Q: What does r2SCAN+rVV10//rev-vdW-DF2 give for the reaction MoCp(CO)2* → Mo(CO)2* + (Cp)* on Mo(110) precovered with 11.4 O per nm² (supercell area of 1.75 nm²) (remark: the same calculation in rev-vdW-DF2 missed its lab check on clean surfaces' barriers; the layer has a lower arrangement that the search missed; the barrier may be far too high, as the path may not begin at the reactant's lowest pose; the surface itself rearranges; the layer rearranges into a higher form than its reference, and a lower one may exist; the saddle is mainly another motion than the bond's breaking; the clean surface's cell may differ in width)?
A: The change in transition-state energy from the clean surface, with both energies relative to the gas is 3.34 eV.

Q: What does rev-vdW-DF2 give for the reaction SiCl4* → SiCl3* + Cl* on Si-terminated PtSi(011) (axes b < a < c) precovered with 3.8 PF3 per nm² (supercell area of 1.58 nm²) (remark: this method missed its lab check on clean surfaces' barriers; the layer has a lower arrangement that the search missed; the barrier may be too high, as the path starts above the reactants' lowest state; the surface itself rearranges; the layer rearranges into a higher form than its reference, and a lower one may exist; it binds differently on the clean surface)?
A: The change in transition-state energy from the clean surface, with both energies relative to the gas is 0.73 eV.

Task: estimate the r2SCAN+rVV10//rev-vdW-DF2 result for the reaction CH3CH2OH* → CH3CH2O* + H* on Ru(0001) precovered with 3.1 Me-amd per nm² (1.59 nm² cell, Me-amd: N,N'-dimethylacetamidinate) (remark: the same calculation in rev-vdW-DF2 missed its lab check on clean surfaces' barriers; it binds differently on the clean surface; the clean surface's cell may differ in width).
Answer: change in transition-state energy from the clean surface, with both energies relative to the gas 0.31 eV

Task: estimate the r2SCAN+rVV10//rev-vdW-DF2 result for the reaction Rh(acac)(cod)* → Rh(cyclo[CCH2CH2CHCHCH2CH2CH])(acac)* + H* on Rh(211) precovered with 7.9 NH per nm² (1.78 nm² cell, acac: acetylacetonate, cod: 1,5-cyclooctadiene) (remark: the same calculation in rev-vdW-DF2 missed its lab check on clean surfaces' barriers; the surface itself rearranges; the layer rearranges into a higher form than its reference, and a lower one may exist; the clean surface was searched harder than the layer; the slab's lower magnetic state isn't used; it binds differently on the clean surface).
Answer: change in transition-state energy from the clean surface, with both energies relative to the gas 3.42 eV

Q: What does RPBE//rev-vdW-DF2 give for the reaction Ir(EtCp)(chd)* → Ir(cyclo[C(CHCH3)CHCHCHCH])(chd)* + H* on Ir(211) precovered with 7.7 NH per nm² (1.82 nm² cell, chd: 1,3-cyclohexadiene) (remark: it binds differently on the clean surface; the clean surface's value is doubtful)?
A: The change in transition-state energy from the clean surface, with both energies relative to the gas is 4.74 eV.